Simulation summary

sulfur at the coincidence-lattice interface between Mo(110) and the Si-terminated (111) face of cubic 3C-SiC, most stable site, one solute atom per 0.84 nm², matched at 6:5 surface cells, rotated by 19.5°, SiC strained by 2.3% and 0.2% by r2SCAN (remark: an idealized interface, with no sites tried inside the SiC) → shortest S-Mo distance from the solute 2.32 Å, shortest S-Si distance from the solute 2.85 Å, shortest S-C distance from the solute 3.10 Å, Bader charge of the sulfur solute -0.98 e, Voronoi volume V_V of solute S 16.2 Å³